Simulation summary

## transition state of the gas-phase ligand exchange Rh(hfac)(CO)2 + Zn(C2H5)2 → Rh(C2H5)(CO)2 + Zn(C2H5)(hfac), singlet path; hfac: hexafluoroacetylacetonate
ωB97X-D3(BJ) results
Rh-O distance (breaking bond): 2.05 Å
Rh–O Mayer BO (bond being broken): 0.64
Zn-C distance (breaking bond): 2.04 Å
Zn–C Mayer BO (bond being broken): 0.79
d(Rh–C) of the forming bond: 2.58 Å
Mayer bond order between the bond-forming Rh and C atoms: 0.21

## α-cristobalite SiO2(101) surface with 4.9 single silanol groups/nm², reaction O-SiH2(SiH3)* + NH3 → O-SiH2(NH2)* + SiH4 (co-reactant's ligand exchange; following O-H* + Si3H8 → O-SiH2(SiH3)* + SiH4; the grafted Si is bonded to one O of the surface), 1.63 nm² cell
transition-state theory on rev-vdW-DF2//r2SCAN+rVV10 results
remark: r2SCAN+rVV10 missed its lab check on barriers; a higher saddle may lie on the way
lg(k/s⁻¹) for passage over the barrier from the adsorbed state at 300 °C: -2.3
lg(k/s⁻¹) for passage over the barrier from the adsorbed state at 400 °C: -0.2

## sphalerite-structure AlN:(Li,Si) with 12.5 at.% Li and 25 at.% Si relative to all cations, stress-free, one quasi-random Al30Si12Li6N48 cell
LDA results
remark: not checked against measurements
ΔE vs. wurtzite (B4): 75.9 meV per formula unit

## wurtzite GaN, (In_Ga + Fe_Ga) complex, charge +1, spin 2, about Cs symmetry, nucleus: In with 4 N at 2.09 to 2.16 Å, part of the defect, 3.2 Å from the atom with the most spin
PBEsol on HSE06 geometries results
remark: the isotropic part lacks core polarization
¹¹⁵In isotropic hyperfine constant: 14.4 MHz
axial component of the ¹¹⁵In hyperfine tensor, (A∥ − a_iso)/2: 1.05 MHz

## Al2SiO5 glass, reaction Si-O + HCl → Si-Cl + H-O of one molecule with one Si-O bond, at one 1.59 Å bond picked as typical, with the attacked Si bonded to 4 O, and the leaving O to 1 Si and 1 Al at an angle of 143° to the bond
r2SCAN+rVV10 results
remark: a learned potential made the glass; the molecule splits at another bond first
calculated Eg(Γ) of the product cell: 4.21 eV

## bare C54-TiSi2(001), F atom (bonded to C; one of 2 alike) of intact adsorbed CF3, coverage 0.64 per nm²
r2SCAN ΔSCF on r2SCAN+rVV10 geometries results
remark: not checked against measurements; the thin slab distorts; the surface is metastable, as it has a lower form
F 1s binding energy shift relative to F bonded to H in gas-phase HF (work function of the adsorbate-free surface added): -2.51 eV
F 1s BE shift, initial-state part (adsorbate-free surface WF added, reference: F bonded to H in gas-phase HF): 1.37 eV
electronic relaxation part of the work-function-corrected fluorine 1s XPS shift vs. F attached to H in HF vapour (Φ of the adsorbate-free surface added): -3.88 eV

## Ru(cyclo[CH2CHCHCHCHCH])(CO)3 adsorbed on Ru(10-15) precovered with 5.9 CO per nm², 1.69 nm² cell
r2SCAN+rVV10//rev-vdW-DF2 results
remark: the same calculation in rev-vdW-DF2 missed its lab check on clean surfaces; an adsorbate's ring lies on the surface, and has nearly left its metal; an adsorbed state may be short-lived
E_f (vs. Ru(s), CH4(g), H2O(g), H2(g)): 8.75 eV
change in adsorption energy relative to the clean surface (positive = weaker binding): 0.42 eV

## Ni2Al3 in P-3m1, Zn on Al's site, the lowest of the inequivalent sites, rich limits set by the pure elements or spontaneous vacancies, ignoring other compounds
r2SCAN results
remark: not checked against measurements
solution energy of Zn under Ni-rich conditions, relative to bulk Zn: -0.22 eV
solution energy of Zn under Al-rich conditions, relative to bulk Zn: 0.84 eV

## gaseous AlMe(NMe2)2, name: bis(dimethylamido)(methyl)aluminium
binary-encounter-Bethe (BEB) theory on G0W0 levels//ωB97X-D3(BJ) results
remark: this method missed its lab check
total electron-impact ionization cross section at the peak: 23.8 Å²

## formation of [WO2(C2HO4)(C2O4)(OH)]²⁻ from [WO2(C2O4)(OH)2]²⁻ and C2H2O4 in aqueous solution with release of H2O, ligand, in any protonation state: oxalate
LC-ωPBE-D3(BJ)/SMD//B3LYP-D4 with no outer waters results
remark: not checked against measurements, and ωB97M-V/SMD's mean absolute error on binding constants is 9.3 log units
log10(Keq) at T = 25 °C: 5.8

## Ir in Fm-3m, [1-10]-oriented step edge on the (110) face, unreconstructed, one layer high, from the vicinal (3 3 -1) surface with terraces 5.8 Å wide
r2SCAN+rVV10 on rescaled PBEsol geometries results
remark: this method missed its lab check; not converged with the slab's thickness or the k-mesh; the unreconstructed terrace may be unstable against steps
step formation energy E_step per unit cell along the step: -91 meV
step formation energy β per unit length: -33.3 meV/Å

## freestanding Ga2O3 membrane with (100) faces and 6 cation layers, taken from the β polymorph (C2/m), indexed on a 12.2 × 3.0 × 5.8 Å cell, 2×1 cell, bare, doped with 2 Mg for Ga and 1 O vacancy per 35 Å² cell, dopants in the outermost cation layer
one-shot HSE06 on r2SCAN+rVV10 orbitals and geometries results
remark: the same calculation in r2SCAN+rVV10 missed its lab check
E_seg, energy with the dopant at the segregated site minus that with it at the film center: -0.291 eV per Mg

## Mo-Al compound Mo3Al in Pm-3n, vacancy-assisted chromium migration, on Mo's site, paired with a vacancy of Mo
PBEsol on r2SCAN geometries results
remark: not checked against measurements
vacancy–solute binding energy, positive for attraction: 0.05 eV

## monoclinic HfO2 in P21/c, (H_i + Nb_Hf) complex, net spin 1 μB at charge +1 and 0 μB at charge 0, in a metastable form at charge +1
DD-r2SCAN results
remark: a lower electronic state was found; such values missed their lab check
Franck-Condon photoionization energy for electron release from charge 0: 5.52 eV

## CH2OH adsorbed on Rh(111) precovered with 1.9 (Cp) per nm², 1.57 nm² cell
optB88-vdW//rev-vdW-DF2 results
remark: the same calculation in rev-vdW-DF2 missed its lab check on clean surfaces
ΔE_form with CH4, H2O and H2 gases as the energy reference: 0.97 eV

## intermediate in the aqueous cleavage of the Y-O bond of Y(OH)F(H2O)-OY(OH)2(H2O) (a cluster model of Y2O3) by H2O2 (keeping its O-O bond), 3 further explicit waters, etchant at 1 mol/L, a path on which the metal first binds the new group; at this point: with the bond whole and a new group other than water on the metal
ωB97M-V/SMD//B3LYP-D4 results
Wiberg bond index (WBI) for the Y-O bond to the departing group: 0.48

## SiH3SiHSiH3 adsorbed on Si-terminated Mo3Si(110) precovered with 3.7 PF3 per nm², 1.35 nm² cell
rev-vdW-DF2 results
remark: this method missed its lab check on clean surfaces; the layer rearranges into a higher form than its reference, and a lower one may exist; an adsorbate has partly split
change in adsorption energy relative to the clean surface (positive = weaker binding): 0.91 eV

## clean W(110) dosed with 14.2 O atoms per nm², one impact of a neutral 15 eV Ar atom, incident along the normal, aimed at a point 0.1 Å from the highest atom, which is O, on a line that passes 0.11 Å from O 1.2 Å above the top and 1.60 Å from W at the top, slab at 0 K, at the moment of the greatest force on the projectile
r2SCAN+rVV10 on r2SCAN geometries results
remark: not checked against measurements; one trajectory, not a mean
potential energy U, with U = 0 for the slab at rest and the projectile infinitely far away: 7.41 eV

## TiN(001)/a-ZrO2/TiN(001) stack with 5.2 extra O atoms per nm², Ti atom (bonded to 6 N at 1.78 to 2.40 Å; bonded to the added N; in the electrode's outer plane) at N on O's site (2.0 Å into the amorphous ZrO2 from the electrode's outer plane) in a stack
PBEsol ΔSCF on r2SCAN geometries results
remark: atoms' shifts narrowly missed their lab check; one small model of the interface
Ti 2p3/2 BE (vs. EF, calibrated to one measured line): 455.84 eV
Ti 2p BE shift vs. the mean BE inside the defect-free electrode: 0.31 eV
Ti 2p initial-state shift with respect to the average binding energy in the electrode interior of the defect-free stack: -0.24 eV
screening contribution to the Ti 2p binding-energy shift, referenced to the average inside the electrode of the defect-free stack: 0.55 eV

## gaseous SnH3(OiPr), name: trihydrido(isopropoxo)tin
G0W0@ωB97X-D3(BJ)//ωB97X-D3(BJ) results
remark: not checked against measurements
ionisation energy of occupied level 14, counted from the highest, degenerate levels grouped: 24.3 eV
ionisation energy of occupied level 15, counted from the highest, degenerate levels grouped: 29.9 eV

## α-Al2O3 in R-3c, Ca on Al's site next to Si on Al's site, charge +1, spin 1/2, about C1 symmetry, nucleus: O with 4 Al at 1.87 to 2.18 Å and 1 O at 2.12 Å, with the most spin
HSE06 results
¹⁷O isotropic hyperfine coupling constant: -60.1 MHz
axial component of the ¹⁷O hyperfine tensor, (A∥ − A_iso)/2: -81.8 MHz
¹⁷O quadrupole coupling constant: -8.48 MHz
nuclear quadrupole coupling asymmetry η: 0.40
N↑ − N↓ in the atom's Voronoi cell: 0.497 electrons
PAW-sphere s spin population of the atom: 0.011 electrons

## clean Si0.25Ge0.75(001)(2×1), band of the Si-H stretch of SiH bonded to two Cl and Si (one mode per cell) at the reacting site after the step SiH2Cl2(g) → SiHCl2* + H* (at the two atoms of one dimer (bare Si and bare Si)), 2.5 nm² cell
rev-vdW-DF2 results
remark: not checked against measurements; the product may have lower forms
IR intensity per cell from the dynamic dipole normal to the surface: 0.9 km/mol

## elementary step TaCl* → Ta* + Cl* on the Si-terminated TaSi2(10-12) surface bearing 15.7 pre-adsorbed Si per nm², 1.53 nm² cell
harmonic transition-state theory on r2SCAN+rVV10//rev-vdW-DF2 results
remark: the same calculation in rev-vdW-DF2 missed its lab check on clean surfaces' barriers; the surface itself rearranges; the layer rearranges into a lower form than its reference; an adsorbed state may be short-lived; the layer has a lower arrangement that the search missed; the layer rearranges into a higher form than its reference, and a lower one may exist; the layer is metastable; only an estimate, as no saddle converged
300 °C reverse rate constant per site at unit coverages, log10(k/s⁻¹): 10.3

## amorphous In-Ga-O with In:Ga = 1:5, Ga atom (bonded to 4 O; 3.96 Å from the defect) at an O vacancy (charge +2; the missing O was bonded to 3 Ga; nearest metals Ga at 2.1 Å, Ga at 2.3 Å, Ga at 2.7 Å, Ga at 2.7 Å and Ga at 3.8 Å)
HSE06 on r2SCAN geometries results
remark: such values missed their lab check; a learned potential made the glass
⁷¹Ga quadrupole coupling C_Q (eQV_zz/h): 32.8 MHz